At the r²SCAN with HSE06 band edges level, C on the Al site (C_Al) in Al3ScC3 in No. 194 (2c position, (x, y, z) = (1/3, 2/3, 0.25)) (remark: further charges may be stable) shows a transition level above valence band (+1/0) of 0.74 eV and a transition level below conduction band (+1/0) of 0.00 eV. According to HSE06, substitutional Al on the Be site (Al_Be) in BeLiN in No. 14 has a transition level above valence band (+1/0) of 2.91 eV, a transition level below conduction band (+1/0) of 0.99 eV, a transition level above valence band (0/-1) of 3.26 eV and a transition level below conduction band (0/-1) of 0.63 eV. At the HSE06 level, a B vacancy (V_B) in cubic boron arsenide shows a transition level above valence band (0/-1) of 0.76 eV, a transition level below conduction band (0/-1) of 1.07 eV, a transition level above valence band (-1/-2) of 1.13 eV, a transition level below conduction band (-1/-2) of 0.70 eV, a transition level above valence band (-2/-3) of 1.55 eV and a transition level below conduction band (-2/-3) of 0.28 eV. According to HSE06, Zn on the vanadium site (Zn_V) in α-zinc pyrovanadate in No. 15 has a transition level above valence band (-1/-2) of 2.40 eV, a transition level below conduction band (-1/-2) of 1.63 eV, a transition level above valence band (-2/-3) of 2.83 eV and a transition level below conduction band (-2/-3) of 1.21 eV. According to HSE06, substitutional W on the Y site (W_Y) in yttrium aluminum garnet (Y3Al5O12) has a transition level above valence band (0/-1) of 5.87 eV and a transition level below conduction band (0/-1) of 0.43 eV. At the r²SCAN with HSE06 band edges level, F on O's site in In3AlO6 in R-3 (site 18f at 0.02 0.2 0.4) (remark: further charges may be stable) shows a transition level above valence band (+1/0) of 3.31 eV and a transition level below conduction band (+1/0) of 0.03 eV. At the DD-RSH-CAM level, substitutional F on the O site (F_O) in InSeO4H in No. 2 (lattice site 2i, frac. coords [0.35, 0.88, 0.31]) (remark: further charges may be stable) shows a transition level above valence band (+1/-1) of 4.66 eV and a transition level below conduction band (+1/-1) of 2.22 eV. According to HSE06, H vacancy in NaCaSiO3(OH) in P21 has a transition level above valence band (+1/0) of 1.24 eV, a transition level below conduction band (+1/0) of 5.05 eV, a transition level above valence band (0/-1) of 1.37 eV and a transition level below conduction band (0/-1) of 4.93 eV. According to HSE06, an Y self-interstitial (Y_i) in Y2Mo3O12 (yttrium molybdate) in No. 32 has a transition level above valence band (+3/+2) of 3.00 eV and a transition level below conduction band (+3/+2) of 2.03 eV. At the r²SCAN+rVV10 with HSE06 band edges level, substitutional Al on the Ti site (Al_Ti) in TiBa2S4 in No. 11 shows a transition level above valence band (0/-1) of 1.16 eV and a transition level below conduction band (0/-1) of 2.15 eV. At the DD-RSH-CAM level, S vacancy in Bi2O2S in I4/mmm (remark: further charges may be stable; By its imaginary polar vibration the perfect crystal would distort at 0 K, and these numbers are for the undistorted form) shows a transition level above valence band (+2/+1) of 1.52 eV, a transition level below conduction band (+2/+1) of 0.00 eV, a transition level above valence band (+1/0) of 1.52 eV and a transition level below conduction band (+1/0) of 0.00 eV. At the r²SCAN+rVV10 with HSE06 band edges level, Zn vacancy in MgCd2ZnSe4 in I-4 (remark: further charges may be stable) shows a transition level above valence band (+2/0) of 0.40 eV, a transition level below conduction band (+2/0) of 1.83 eV, a transition level above valence band (-1/-2) of 1.17 eV and a transition level below conduction band (-1/-2) of 1.06 eV. At the HSE06 level, substitutional Ni on the Mg site (Ni_Mg) in anti-bixbyite magnesium phosphide shows a transition level above valence band (+1/0) of 0.13 eV, a transition level below conduction band (+1/0) of 2.11 eV, a transition level above valence band (0/-1) of 1.58 eV and a transition level below conduction band (0/-1) of 0.66 eV. At the r2SCAN level, Mg on Hf's site next to Sr on Hf's site in HfO2 in Pca21 (remark: the host may rearrange around Mg_Hf–Sr_Hf(0); the host may rearrange around Mg_Hf–Sr_Hf(-2)) shows a transition level above valence band (0/-2) of 0.62 eV. According to HSE06, substitutional N on the S site (N_S) in chalcopyrite silver thiogallate has a transition level above valence band (0/-1) of 0.61 eV and a transition level below conduction band (0/-1) of 1.66 eV. At the DD-RSH-CAM level, La on the Sr site (La_Sr) in Ruddlesden-Popper Al2La2SrO7 (remark: further charges may be stable) shows a transition level above valence band (+1/0) of 5.61 eV and a transition level below conduction band (+1/0) of 0.02 eV.